1. GeNi2Pd2Si (P4mm), neutral silicon on the palladium site (next to 4 Ge, 4 Ni, 4 Pd and 1 Si), 24-atom supercell, referenced to the pure elements: r2SCAN defect formation energy 2.82 eV
2. Ga4La2NiPt3 (P-4m2), neutral nickel on the platinum site (4-fold site), 30-atom supercell, referenced to the pure elements: N12 (remark: doubtful: it includes the strain energy of another functional's geometry) defect formation energy 0.82 eV
3. Al3Ru6TaTi2 (P-3m1), neutral titanium vacancy defect, 36-atom supercell, referenced to the pure elements: vdW-DF-cx (remark: doubtful: it includes the strain energy of another functional's geometry) defect formation energy 5.23 eV
4. Heusler AlCo2Nb, neutral cobalt on the niobium site, 32-atom supercell, referenced to the pure elements: HSE06 (remark: doubtful: it includes the strain energy of another functional's geometry) defect formation energy 1.31 eV
5. MoN2Nb (P-6m2), neutral nitrogen vacancy defect, 36-atom supercell, referenced to the pure elements: r2SCAN+SOC (remark: doubtful: it includes the strain energy of another functional's geometry) defect formation energy 1.88 eV
6. Ba2BiNbO6 (R3), neutral oxygen vacancy defect (3-fold site), 30-atom supercell, referenced to the pure elements: SCAN+rVV10 (remark: doubtful: it includes the strain energy of another functional's geometry) defect formation energy 3.77 eV
7. As2Ga4NP (P-4m2), neutral arsenic on the phosphorus site, 32-atom supercell, referenced to the pure elements: PET-OMat-S (machine-learned potential) defect formation energy 0.29 eV
8. RbCl2F (P4/mmm), neutral Li interstitial, 32-atom cell, from the pure elements: HSE06 defect formation energy -2.80 eV